Calculations on Co1 Fe5 Ni2 Pd2 (P4/mmm) (ε_biax = -2% in the (001) plane) with DFT-PBEsol yield a net spin moment of 1.68 Bohr magnetons per atom.

Calculations on As1 Er1 Pd1 (F4̄3m) with DFT-PBEsol yield a net spin moment of 0.92 Bohr magnetons per atom.

With DFT (LDA), we obtain for Co1 Fe13 Ir2 (P4/mmm) a net spin moment of 2.17 Bohr magnetons per atom.

With BEEF-vdW, we obtain for Ba1 O3 V1 (P2₁/m) (using the SrVO₃ cell parameters) a net spin moment of 0.20 Bohr magnetons per atom.

With DFT-PBEsol, we obtain for Mn2 Ni1 O6 Ti1 (R3) a net spin moment of 0.40 Bohr magnetons per atom.

Calculations on Co1 Cu4 Pt3 (C2/m) with HSEsol yield a net spin moment of 0.30 Bohr magnetons per atom.

With MGGAC, we obtain for Al2 Co4 Mo1 Ta1 (P4/mmm) a net spin moment of 0.62 Bohr magnetons per atom.

With DFT-PBEsol, we obtain for B4 Fe3 Mn1 (Pmm2) a net spin moment of 0.64 Bohr magnetons per atom.

Calculations on Ni2 Pd1 Ta1 (P4/mmm) (using the TaFeNi₂ cell parameters) with PBEsol+SOC yield a net spin moment of 0.00 Bohr magnetons per atom.

With DFT-PBEsol, we obtain for Cu7 Nb1 (Fm3̄m) (remark: doubtful: a missing or small moment may come from starting with too little spin, or none) a net spin moment of 0.00 Bohr magnetons per atom.

Calculations on TiRu6Ge6 (P6/mmm) with HISS yield a net spin moment of 0.36 Bohr magnetons per atom.

Calculations on Cs3 O4 Rb1 Rh1 (Cm) (sheared by +1.8% between the [010] and [100] axes) with M08-HX yield a net spin moment of 0.33 Bohr magnetons per atom.

With DFT-HSE06, we obtain for Cr1 Tl1 (Fd3̄m) a net spin moment of 0.00 Bohr magnetons per atom.

With DFT-PBEsol, we obtain for Co2 Ni3 Ru1 (P3m1) a net spin moment of 0.71 Bohr magnetons per atom.

Calculations on W4Mn3 (R-3m) with DFT-PBEsol yield a net spin moment of 0.53 Bohr magnetons per atom.

With HSE06+D3, we obtain for α-O (C2/m) (uniaxial [010] strain of +1%) (remark: doubtful: a reported test of magnetic order or of stability may not show what is said of it) a net spin moment of 1.00 Bohr magnetons per atom.

Calculations on Fe2CoB2 (P4/mbm) with DFT-PBEsol yield a net spin moment of 0.84 Bohr magnetons per atom.

With v2-sregTM, we obtain for Fe1 Pd2 Rh1 (P4/mmm) a net spin moment of 1.16 Bohr magnetons per atom.

Calculations on D019 Fe₃Ga (↑↑ spin arrangement) with DFT-PBEsol yield a net spin moment of 1.59 Bohr magnetons per atom.

Calculations on Fe3 Pd3 Pt2 (P4̄m2) with DFT-PBEsol yield a net spin moment of 1.34 Bohr magnetons per atom.

Calculations on Mn2N (Pnnm) with optB86b-vdW+SOC yield a net spin moment of 1.37 Bohr magnetons per atom.

With AM05, we obtain for S1 V1 (Cmcm) (using the VSe cell parameters) a net spin moment of 0.00 Bohr magnetons per atom.

Calculations on Co3 Fe1 Sc2 (R3̄m) (ε_biax = -1.6% in the (0001) plane) with WC yield a net spin moment of 0.41 Bohr magnetons per atom.

Calculations on Ba1 Ca1 In1 O6 Ru1 (F4̄3m) with SCAN (remark: not the ground state) yield a net spin moment of 0.30 Bohr magnetons per atom.

Calculations on tau-MnAl with TPSS yield a net spin moment of 1.17 Bohr magnetons per atom.

With DFT-PBEsol, we obtain for VTl2F4 (I4/mmm) (-3% biaxial strain in the (110) plane) a net spin moment of 0.40 Bohr magnetons per atom.

Calculations on Pd4PtNi5 (C2/m) (on the lattice of Fe4PtNi5) with BEEF-vdW yield a net spin moment of 0.49 Bohr magnetons per atom.

Calculations on Fe3 S1 Se3 (R3̄m) with SCAN yield a net spin moment of 1.21 Bohr magnetons per atom.

Calculations on MnNi6Ga (P-6m2) with DFT-r2SCAN yield a net spin moment of 0.85 Bohr magnetons per atom.

Calculations on Ba3RuFe2S9 (P-3m1) with DFT-r2SCAN yield a net spin moment of 0.77 Bohr magnetons per atom.

With PBEsol+SOC, we obtain for Gd2 La1 O1 Sn1 (P4/mmm) (remark: not the ground state) a net spin moment of 2.82 Bohr magnetons per atom.

With DFT-HSE06, we obtain for Mn3 N2 (I4/mmm) a net spin moment of 1.91 Bohr magnetons per atom.